Calculated properties

1. bixbyite In2O3 (Ia-3), N on O's site next to a vacancy of In, on the In site with 6 O neighbours at a mean 2.19 Å, net spin 1 μB at charge +3 and 0 μB at charge +2: DFT-r2SCAN (remark: it has rearranged away from the named sites; one charge is never the lowest (negative U); the same atoms are lower as another defect; one charge would lose its carrier to a band; the host also self-traps holes; such energies were too low in their lab check) vertical photoionization energy for hole emission from charge state +3 0.33 eV